DFT results

r2SCAN gives interstitial H in amorphous InGaZnO4 of low density (5.53 g/cm³) (168-atom sample no. 5, Fermi level at the conduction band minimum, against ½H2) (remark: a learned potential made the glass; the activation energy is too high, to judge by measurements) a lowest formation energy plus long-range migration barrier (charge +1) of 0.05 eV.